Calculated properties

compound	system	functional	remark	result
wurtzite-type GaN with zinc substituted on 8.33% and titanium on 8.33% of the cation sites	(0001) film at 0% biaxial strain, one quasi-random Ga40Zn4Ti4N48 cell, single domain	r2SCAN+rVV10	-	electronic (clamped-ion) part of the piezoelectric coefficient e33 -0.96 C m⁻²; internal-strain term of e33 1.86 C m⁻²; unrelaxed-ion elastic constant C33 440 GPa
polar orthorhombic (Pca21) ZrO₂ with La on 6.25% of the cation sites and compensating vacancies on 1.56% of the O sites	(111) film at -3% biaxial strain, one quasi-random Zr30La2O63 cell, single domain, axis 1 the long one and 3 along the polarization as counted from fluorite	r2SCAN+rVV10	-	electronic (clamped-ion) part of the piezoelectric coefficient e33 0.61 C m⁻²; internal-strain term of e33 -3.42 C m⁻²; unrelaxed-ion elastic constant C33 452 GPa
wurtzite AlN with Zn on 4.17% of the cation sites and Ge on 4.17% of the cation sites	stress-free, one quasi-random Al44Zn2Ge2N48 cell, single domain	r2SCAN+rVV10	-	electronic (clamped-ion) part of the piezoelectric coefficient e33 -0.47 C m⁻²; internal-strain term of e33 1.90 C m⁻²; unrelaxed-ion elastic constant C33 475 GPa
polar orthorhombic (Pca21) ZrO₂	(101) film at -3% biaxial strain, single domain, axis 1 the long one and 3 along the polarization as counted from fluorite	r2SCAN+rVV10	-	electronic (clamped-ion) part of the piezoelectric coefficient e33 0.66 C m⁻²; internal-strain term of e33 -2.95 C m⁻²; unrelaxed-ion elastic constant C33 439 GPa
polar orthorhombic (Pca21) HfO₂ with Y on 6.25% of the cation sites and compensating vacancies on 1.56% of the O sites	(001) film at 0% biaxial strain, one quasi-random Hf30Y2O63 cell, single domain, axis 1 the long one and 3 along the polarization as counted from fluorite	r2SCAN+rVV10	-	electronic (clamped-ion) part of the piezoelectric coefficient e33 0.58 C m⁻²; internal-strain term of e33 -1.92 C m⁻²; unrelaxed-ion elastic constant C33 444 GPa
wurtzite GaN doped with 4.17% Gd on the cation sites	stress-free, one quasi-random Ga46Gd2N48 cell, single domain	r2SCAN+rVV10	-	electronic (clamped-ion) part of the piezoelectric coefficient e33 -0.88 C m⁻²; internal-strain term of e33 1.76 C m⁻²; unrelaxed-ion elastic constant C33 443 GPa
wurtzite GaN doped with 8.33% Y on the cation sites	(0001) film at -2% biaxial strain, one quasi-random Ga44Y4N48 cell, single domain	r2SCAN+rVV10	-	electronic (clamped-ion) part of the piezoelectric coefficient e33 -0.95 C m⁻²; internal-strain term of e33 1.73 C m⁻²; unrelaxed-ion elastic constant C33 454 GPa
Ga- and F-doped o-Hf₀.₅Zr₀.₅O₂ (Pca2₁), Ga on 6.25% of cation sites and F on 3.12% of anion sites	stress-free, one quasi-random Hf15Zr15Ga2O62F2 cell, single domain, axis 1 the long one and 3 along the polarization as counted from fluorite	r2SCAN+rVV10	-	electronic (clamped-ion) part of the piezoelectric coefficient e33 0.59 C m⁻²; internal-strain term of e33 -2.17 C m⁻²; unrelaxed-ion elastic constant C33 441 GPa
polar orthorhombic (Pca21) ZrO₂ with Ge on 6.25% of the cation sites	(001) film at +1% biaxial strain, one quasi-random Zr30Ge2O64 cell, single domain, axis 1 the long one and 3 along the polarization as counted from fluorite	r2SCAN+rVV10	-	electronic (clamped-ion) part of the piezoelectric coefficient e33 0.55 C m⁻²; internal-strain term of e33 -2.62 C m⁻²; unrelaxed-ion elastic constant C33 424 GPa
wurtzite-type GaN with magnesium substituted on 25% and tin on 25% of the cation sites	stress-free, one quasi-random Ga24Mg12Sn12N48 cell, single domain	r2SCAN+rVV10	-	electronic (clamped-ion) part of the piezoelectric coefficient e33 -0.64 C m⁻²; internal-strain term of e33 1.86 C m⁻²; unrelaxed-ion elastic constant C33 380 GPa
wurtzite AlN with Sc on 25% of the cation sites	(0001) film at 0% biaxial strain, one quasi-random Al36Sc12N48 cell, single domain	r2SCAN+rVV10	-	electronic (clamped-ion) part of the piezoelectric coefficient e33 -0.50 C m⁻²; internal-strain term of e33 2.75 C m⁻²; unrelaxed-ion elastic constant C33 389 GPa
polar orthorhombic (Pca21) Hf0.5Zr0.5O2 with Y on 3.12% of the cation sites and Ta on 3.12% of the cation sites	stress-free, one quasi-random Hf15Zr15YTaO64 cell, single domain, axis 1 the long one and 3 along the polarization as counted from fluorite	r2SCAN+rVV10	-	electronic (clamped-ion) part of the piezoelectric coefficient e33 0.64 C m⁻²; internal-strain term of e33 -2.19 C m⁻²; unrelaxed-ion elastic constant C33 437 GPa
polar orthorhombic (Pca21) ZrO₂ with Ge on 9.38% of the cation sites	stress-free, one quasi-random Zr29Ge3O64 cell, single domain, axis 1 the long one and 3 along the polarization as counted from fluorite	r2SCAN+rVV10	the polar phase is strongly distorted	electronic (clamped-ion) part of the piezoelectric coefficient e33 0.52 C m⁻²; internal-strain term of e33 -2.79 C m⁻²; unrelaxed-ion elastic constant C33 443 GPa
wurtzite-type AlN with calcium substituted on 25% and silicon on 25% of the cation sites	stress-free, one quasi-random Al24Ca12Si12N48 cell, single domain	r2SCAN+rVV10	functionals disagree widely	electronic (clamped-ion) part of the piezoelectric coefficient e33 -0.45 C m⁻²; internal-strain term of e33 1.45 C m⁻²
wurtzite Al0.75Sc0.25N with Hf on 12.5% of the cation sites and compensating vacancies on 4.17% of the cation sites	stress-free, one quasi-random Al28Sc12Hf6N48 cell, single domain	r2SCAN+rVV10	-	electronic (clamped-ion) part of the piezoelectric coefficient e33 -0.33 C m⁻²; internal-strain term of e33 3.42 C m⁻²; unrelaxed-ion elastic constant C33 366 GPa
polar orthorhombic (Pca21) ZrO2 with Ga on 6.25% of the cation sites and compensating vacancies on 1.56% of the O sites	(111) film at +2% biaxial strain, one quasi-random Zr30Ga2O63 cell, single domain, axis 1 the long one and 3 along the polarization as counted from fluorite	r2SCAN+rVV10	-	electronic (clamped-ion) part of the piezoelectric coefficient e33 0.55 C m⁻²; internal-strain term of e33 -1.92 C m⁻²; unrelaxed-ion elastic constant C33 418 GPa
polar orthorhombic (Pca21) ZrO₂ with Be on 9.38% of the cation sites and compensating vacancies on 4.69% of the O sites	stress-free, one quasi-random Zr29Be3O61 cell, single domain, axis 1 the long one and 3 along the polarization as counted from fluorite	r2SCAN+rVV10	a more distorted form of the stress-free polar phase is lower	electronic (clamped-ion) part of the piezoelectric coefficient e33 0.43 C m⁻²; internal-strain term of e33 -0.47 C m⁻²; unrelaxed-ion elastic constant C33 413 GPa
polar orthorhombic (Pca21) ZrO₂ with Sn on 12.5% of the cation sites	stress-free, one quasi-random Zr28Sn4O64 cell, single domain, axis 1 the long one and 3 along the polarization as counted from fluorite	r2SCAN+rVV10	-	electronic (clamped-ion) part of the piezoelectric coefficient e33 0.61 C m⁻²; internal-strain term of e33 -3.22 C m⁻²; unrelaxed-ion elastic constant C33 424 GPa
wurtzite AlN doped with 8.33% Sc on the cation sites	(0001) film at 0% biaxial strain, one quasi-random Al44Sc4N48 cell, single domain	r2SCAN+rVV10	-	electronic (clamped-ion) part of the piezoelectric coefficient e33 -0.46 C m⁻²; internal-strain term of e33 2.21 C m⁻²; unrelaxed-ion elastic constant C33 442 GPa
wurtzite-type AlN with zinc substituted on 4.17% and hafnium on 4.17% of the cation sites	stress-free, one quasi-random Al44Zn2Hf2N48 cell, single domain	r2SCAN+rVV10	-	electronic (clamped-ion) part of the piezoelectric coefficient e33 -0.48 C m⁻²; internal-strain term of e33 2.11 C m⁻²; unrelaxed-ion elastic constant C33 458 GPa
La,Ti-codoped polar orthorhombic (Pca2_1) Hf₀.₅Zr₀.₅O₂ with La on 6.25% and Ti on 3.12% of the cation sites and compensating vacancies on 1.56% of the O sites	stress-free, one quasi-random Zr15Hf14La2TiO63 cell, single domain, axis 1 the long one and 3 along the polarization as counted from fluorite	r2SCAN+rVV10	-	electronic (clamped-ion) part of the piezoelectric coefficient e33 0.60 C m⁻²; internal-strain term of e33 -2.23 C m⁻²; unrelaxed-ion elastic constant C33 422 GPa
polar orthorhombic (Pca21) Hf₀.₅Zr₀.₅O₂ with Be on 6.25% of the cation sites and compensating vacancies on 3.12% of the O sites	stress-free, one quasi-random Hf15Zr15Be2O62 cell, single domain, axis 1 the long one and 3 along the polarization as counted from fluorite	r2SCAN+rVV10	-	electronic (clamped-ion) part of the piezoelectric coefficient e33 0.49 C m⁻²; internal-strain term of e33 -1.08 C m⁻²; unrelaxed-ion elastic constant C33 447 GPa
polar orthorhombic (Pca21) Hf₀.₅Zr₀.₅O₂ with Ba on 3.12% of the cation sites and compensating vacancies on 1.56% of the O sites	(111) film at +1% biaxial strain, one quasi-random Zr16Hf15BaO63 cell, single domain, axis 1 the long one and 3 along the polarization as counted from fluorite	r2SCAN+rVV10	-	electronic (clamped-ion) part of the piezoelectric coefficient e33 0.59 C m⁻²; internal-strain term of e33 -2.02 C m⁻²; unrelaxed-ion elastic constant C33 414 GPa
polar orthorhombic (Pca21) HfO₂ with Cd on 6.25% of the cation sites and compensating vacancies on 3.12% of the O sites	stress-free, one quasi-random Hf30Cd2O62 cell, single domain, axis 1 the long one and 3 along the polarization as counted from fluorite	r2SCAN+rVV10	-	electronic (clamped-ion) part of the piezoelectric coefficient e33 0.55 C m⁻²; internal-strain term of e33 -1.68 C m⁻²; unrelaxed-ion elastic constant C33 430 GPa